{"formula": "YInAl₂N₄", "sg": "Cm", "xc": "PET-OMat-S (machine-learned potential)", "E_form [eV per atom]": -0.8}